Computed values

Calculations on a (10-11)-oriented hexagonal Sc4ZnN3 surface (space group #194) with r2SCAN meta-GGA yield a surface energy of 1.49 J/m2.
Calculations on trirutile-type Al2TeO6 (temperature: 300) with r2SCAN meta-GGA yield a lattice thermal conductivity along c at 300 K by the Boltzmann equation in r2SCAN of 36.02 W/(m K).
With r2SCAN meta-GGA, we obtain for monoclinic lithium tantalate (LiTaO3) (space group #12) a net moment of 0.00 μB/atom.
With r2SCAN meta-GGA, we obtain for monoclinic Ti4C3 (space group #12) an energy of formation of -0.94 eV/atom.